DFT results

Task: estimate the r²SCAN+U result for InCu₂K₃F₉ (No. 12).
Answer: saturation magnetisation μ_0M_s 0.054 T and spin polarization of the density of states at the Fermi level -100 %